Er(NO3)3 (P21/c) was studied in HSE06 (remark: 4f levels left out), where its calculated monolayer bandgap Eg equals 5.37 eV.
Within HSE06, orthorhombic SnS (stannous sulfide) (#63) is found to have a calculated monolayer bandgap Eg of 2.51 eV.